DFT results

formula	symmetry	system	theory	remark	result
Ta3Nb2VC6	C2/m	neutral Nb vacancy, 36-atom cell, from the pure elements	rev-vdW-DF2	doubtful: it includes the strain energy of another functional's geometry	E_f 4.30 eV
Mo2SSe3	Pmn21, orthorhombic	-	SCAN+rVV10	-	cell volume per atom 19.9 Å³/atom
V2Mo	I4/mmm, tetragonal	(110) surface, 6.4 Å slab	PBEsol	-	DOS within ~0.2 eV of E_F 1.296 states/eV per atom
Y2FeIrGa4	Amm2	neutral Ir-on-Y antisite (next to 2 Fe, 10 Ga, 3 Ir and 2 Y), 32-atom cell, from the pure elements	r2SCAN+rVV10	not the ground state; doubtful: it includes the strain energy of another functional's geometry	E_f 3.09 eV
Sr3SiO5	P4/ncc, tetragonal	Ag_Sr (6-fold site), 1 out of 12	r2SCAN-L	doubtful: it includes the strain energy of another functional's geometry	substitutional energy 6.15 eV
TiTaGe	P31m	neutral Ti vacancy, 27-atom cell	HSE06	-	DOS within ~0.4 eV of E_F 0.306 states/eV per atom
Y2CoZn	Fm-3m, cubic	Ni_Co, 1 out of 8	PET-OMat-S (machine-learned potential)	-	substitutional energy -0.49 eV
SnGe5	Pmm2	Sb substituting for Ge (site 4 of 7), 1 in 20	r2SCAN-L	doubtful: it includes the strain energy of another functional's geometry	substitutional energy 0.67 eV
RhIn2	P-62m, hexagonal	(10-10) surface, 19.2 Å slab	HSE06	doubtful: it includes the strain energy of another functional's geometry	surface energy per unit area 1.02 J/m2
WZn6	Fm-3m, cubic	Ta_W, 1 out of 4	LDA	-	DOS within ~0.4 eV of E_F 0.595 states/eV per atom
TiPd	-	(100) surface slab, t ≈ 11 Å, outermost Pd atoms replaced with Ni	optB88-vdW	-	vacuum work function 4.26 eV
PdAu7	Fm-3m, cubic	Ag_Au (next to 12 Au), 3.57% Ag substitution	PBEsol	doubtful: the k-mesh, or the interpolation on it, may be too coarse	DOS within ~0.4 eV of E_F 0.284 states/eV per atom
Ca5Au2	P-1, triclinic	Hf_Ca (3-fold site), 1 out of 20	r2SCAN+SOC	doubtful: it includes the strain energy of another functional's geometry	substitutional energy 1.56 eV
In2Ga3P2Sb3	Cm	Cd substituting for In (next to 2 P and 2 Sb), 1 in 6	r2SCAN	-	unit-cell parameter a 14.11 angstrom; lattice parameter b 4.209 angstrom; cell parameter along the c axis 10.42 angstrom; mean distance between the dopant and its 4 nearest neighbours 2.680 angstrom; relative change in volume per atom -0.476 %
MnSn2O2Cl2	-	two-dimensional crystal	HSE12	-	VBM depth below vacuum 6.65 eV
CsMgTlTe2	C2/m, monoclinic	-	HSE06	-	cell volume per atom 42.2 Å³/atom
Y3Pd4Ga4	C2/m, monoclinic	Pb_Ga, 1 out of 12	SG4	doubtful: it includes the strain energy of another functional's geometry	substitutional energy 1.06 eV
YInGaN3	P21, monoclinic	-	HSE06	-	calculated electronic band gap 2.81 eV
LaCu2P2	I4/mmm, tetragonal	(101) surface, 11.0 Å slab	SevenNet-l3i5 (machine-learned potential)	-	surface energy per unit area 0.88 J/m2
TaV2W2Si10	I4/mmm	Ge substituting for Si (next to 5 Si, 4 V and 1 W), 10% Ge	rev-vdW-DF2	-	DOS within ~0.4 eV of E_F 0.285 states/eV per atom
ZnGeN2	R3m, rhombohedral	V_Ge^{×}, periodic cell with 28 atoms	PBEsol	doubtful: the moment doesn't fit the electron count, so bands are partly filled on this k-mesh	total spin magnetic moment of the cell 1.778 Bohr magnetons; maximum local spin moment 0.740 Bohr magnetons
FeCoNi3	Cmcm, orthorhombic	(010) surface, 17.3 Å slab	r2SCAN	-	magnetic moment per atom 1.39 Bohr magnetons per atom
Cu2HgSnTe4	I-42m	Ga substituting for Cu, 1 in 10	SOGGA	-	calculated E_LUMO − E_HOMO 0.000 eV
Ni8In3AuZn4	Immm, orthorhombic	-	r2SCAN	doubtful: the cell and its end members may not have kept one structure	energy of mixing ΔE_mix (reference states: Ni2AuZn and Ni2InZn, both in space group I4/mmm) 0.880 meV/atom
Pb6Te3Se2S	Pmm2, orthorhombic	-	GFN1-xTB (tight binding)	-	highest phonon frequency at q = 0 for the cell used in the calculation 252.3 cm⁻¹
InGaAsSb	P4mm	(110) surface, 10.8 Å film	TM	doubtful: it includes the strain energy of another functional's geometry	surface energy per unit area 0.32 J/m2
BaAu3Ge	I4mm, tetragonal	(100) surface, 7.1 Å slab	r2SCAN+SOC	-	vacuum work function 3.54 eV
Mg3Y2Cu	P63/mmc, hexagonal	(10-10) surface, 10.2 Å slab	r2SCAN+SOC	-	vacuum work function 3.35 eV
Ni6In2SnSb	Pmm2, orthorhombic	V_In^{×} (site 1 of 2), periodic cell with 30 atoms	PBEsol	-	DOS within ~0.4 eV of E_F 0.711 states/eV per atom
Cd4ZnSTe4	R3m, rhombohedral	(11-20) surface, 8.9 Å slab	r2SCAN	-	electron affinity 3.79 eV
Mg2HfPd9	P4/mmm, tetragonal	Cd_Mg, 1 out of 4	optB86b-vdW	doubtful: it includes the strain energy of another functional's geometry	substitutional energy 0.91 eV
Ca4Pt2Pd	R-3m, rhombohedral	-	PBEsol	-	DOS within ~0.2 eV of E_F 0.297 states/eV per atom; shear modulus (VRH average) 26.18 GPa; modulus of elasticity (Hill average) 68.31 GPa; C11 92.04 GPa; C12 44.21 GPa; C13 41.29 GPa